DFT results

optB88-vdW gives Au substituting for Al (site 5 of 5) in TiAl3 (space group I4/mmm) (8.33% Au) a DOS within ~0.4 eV of E<sub>F</sub> of 0.496 states/eV per atom. vdW-DF-cx predicts that In substituting for Al in Pt3Al (space group P4/mbm) (1 in 8) has a DOS within ~0.4 eV of E<sub>F</sub> of 0.581 states/eV per atom. DFT-PBEsol gives neutral V<sub>Ni</sub> (4-fold site) in Ni<sub>3</sub>PtZr<sub>2</sub>Si<sub>4</sub> (space group P-4m2) (40-site supercell) a DOS within ~0.4 eV of E<sub>F</sub> of 0.409 states/eV per atom. DFT (LDA) gives triclinic S$_8$SeTeY$_8$ (space group P$\bar{1}$) a DOS within ~0.4 eV of E<sub>F</sub> of 0.371 states/eV per atom. DFT-PBEsol gives neutral Ga<sub>Si</sub> (3-fold site) in GaY<sub>3</sub>Si<sub>3</sub> (space group Imm2) (35-site supercell) a DOS within ~0.4 eV of E<sub>F</sub> of 0.463 states/eV per atom. optB88-vdW predicts that neutral V<sub>W</sub> (site 2 of 3) in W<sub>3</sub>Ta<sub>2</sub>S<sub>9</sub>Se (space group R3m) (45-site supercell) has a DOS within ~0.4 eV of E<sub>F</sub> of 0.308 states/eV per atom. DFT-PBEsol predicts that Cd<sub>Ga</sub> (site 4 of 6) in Ga<sub>6</sub>N<sub>3</sub>P<sub>2</sub>As (space group Pm) (sublattice concentration 1/12) has a DOS within ~0.4 eV of E<sub>F</sub> of 0.081 states/eV per atom. HSE12s predicts that neutral As<sub>i</sub> in Pd<sub>4</sub>La<sub>2</sub>GeAs<sub>3</sub> (space group P-4m2) (30-site supercell) has a DOS within ~0.4 eV of E<sub>F</sub> of 0.325 states/eV per atom. DFT (LDA) predicts that Ga<sub>Al</sub> (10-fold site) in Al<sub>8</sub>V<sub>4</sub>Sc (space group I4/mmm) (sublattice concentration 1/16) has a DOS within ~0.4 eV of E<sub>F</sub> of 0.710 states/eV per atom. DFT (LDA) predicts that GaAlSr<sub>2</sub>Ba<sub>4</sub>O<sub>2</sub> (space group I4/mmm) has a DOS within ~0.4 eV of E<sub>F</sub> of 0.661 states/eV per atom. HLE17 gives Hf3ZrTaS6Se4 (space group Cm) a DOS within ~0.4 eV of E<sub>F</sub> of 0.294 states/eV per atom. DFT-HSE06 predicts that neutral C<sub>N</sub> (next to 2 Nb and 4 Ti) in Nb<sub>2</sub>Ti<sub>2</sub>CN<sub>3</sub> (space group P4/mmm) (32-site supercell) has a DOS within ~0.4 eV of E<sub>F</sub> of 0.330 states/eV per atom. DFT-HSE06 predicts that Sc5GaTe4 (space group I4/m) has a DOS within ~0.4 eV of E<sub>F</sub> of 0.397 states/eV per atom. DFT-PBEsol predicts that F<sub>O</sub> in Cu<sub>3</sub>Ru<sub>4</sub>LaO<sub>12</sub> (space group Im-3) (sublattice concentration 1/24) has a DOS within ~0.4 eV of E<sub>F</sub> of 0.768 states/eV per atom. DFT-r2SCAN predicts that P substituting for Ti in CaTi2O4 (space group Cmcm) (12.5% P) has a DOS within ~0.4 eV of E<sub>F</sub> of 0.352 states/eV per atom. DFT-PBEsol predicts that Al<sub>Ge</sub> (site 4 of 4) in GaMn<sub>6</sub>ZrGe<sub>5</sub> (space group P-6m2) (sublattice concentration 1/15) has a DOS within ~0.4 eV of E<sub>F</sub> of 0.650 states/eV per atom, a spin polarisation near the Fermi level of 25.79 %, a net spin magnetisation per cell of 33.55 μB and a largest atomic spin magnetic moment of 2.018 μB. DFT-HSE06 gives Pt<sub>Rh</sub> in ZnRh<sub>2</sub>Hf (space group Fm-3m) (sublattice concentration 1/16) a DOS within ~0.4 eV of E<sub>F</sub> of 0.245 states/eV per atom. DFT-PBEsol gives Zr<sub>Sn</sub> in SnTi<sub>3</sub> (space group Pm-3m) (sublattice concentration 1/8) a DOS within ~0.4 eV of E<sub>F</sub> of 1.370 states/eV per atom. DFT-r2SCAN gives neutral V<sub>Nb</sub> in Mn<sub>2</sub>NbHf (space group Fm-3m) (32-site supercell) a DOS within ~0.4 eV of E<sub>F</sub> of 0.739 states/eV per atom, a spin polarisation near the Fermi level of -57.18 %, a net spin magnetisation per cell of 10.71 μB and a largest atomic spin magnetic moment of 1.740 μB. DFT-r2SCAN gives Mg3Zn5S3O2SeTe2 (space group Pmm2) a DOS within ~0.4 eV of E<sub>F</sub> of 0.058 states/eV per atom. DFT-r2SCAN gives ZrFe4P2 (space group P42/mnm) a DOS within ~0.4 eV of E<sub>F</sub> of 0.723 states/eV per atom, a spin polarisation near the Fermi level of -14.49 % and a largest atomic spin magnetic moment of 1.841 μB. vdW-DF2 predicts that Ta<sub>Sb</sub> in enargite-type Cu<sub>3</sub>SbS<sub>4</sub> (sublattice concentration 1/4) has a DOS within ~0.4 eV of E<sub>F</sub> of 0.247 states/eV per atom. DFT-PBEsol predicts that neutral In<sub>Zr</sub> (site 1 of 2) in InZr<sub>3</sub> (space group I4/mmm) (36-site supercell) has a DOS within ~0.4 eV of E<sub>F</sub> of 0.941 states/eV per atom. mBEEF gives In<sub>3</sub>MgLa<sub>2</sub>Sr<sub>2</sub> (space group R3m) a DOS within ~0.4 eV of E<sub>F</sub> of 0.682 states/eV per atom.